Task: estimate the r²SCAN result for orthorhombic AlB5N3P3 in No. 38 (remark: doubtful: it includes the strain energy of another functional's geometry).
Answer: ΔHf 0.02 eV atom⁻¹